DFT results

Zr4CN in I-4m2 was studied in MACE-MPA-0 (machine-learned potential), where its wavenumber of the lowest-lying optical phonon at the Brillouin zone centre (negative if imaginary) equals 121.5 cm⁻¹.
Within PET-OMat-S (machine-learned potential), Ag3 Nb1 in P4/nmm (under uniaxial strain of -0.5% in the [001] direction) is found to have an E_strain of 0.105 meV per atom and a uniaxial normal stress (compression negative) of -0.372 GPa.
Within MS0, Ba1 Cr1 O6 Sn1 Sr1 in F-43m ((001)-plane biaxial strain: +3%) is found to have an average DOS within approximately ±0.2 eV of the Fermi level of 0.361 states/eV per atom, a degree of spin polarisation around E_F of 99.98 % and a largest local spin magnetic moment μ_spin of 2.081 Bohr magnetons.
Within MACE-MPA-0 (machine-learned potential), In1 La2 Pd2 in P4/mbm is found to have a mean atomic volume of 25.3 Å3/atom.
C30H20OS in P-1 was studied in HSE06+D3(BJ) (remark: doubtful), where its hole effective mass m_h* harmonically averaged over directions equals 2.807 m_e.
As measured, unstrained MnB2 (P6/mmm) has a band gap of 0 eV (a metal, no gap). MnB2 in P6/mmm (+1.2% uniaxial strain along [0001]) was studied in HSE06, where its calculated bandgap equals 0.00 eV.
Au4 Mg4 Pt1 in I4/mmm was studied in r2SCAN, where its mean atomic volume equals 17.1 Å3/atom.
Within HSE06, Al5 As3 N1 P1 in R3m is found to have a calculated lowest direct band-gap energy E_dir of 0.583 eV.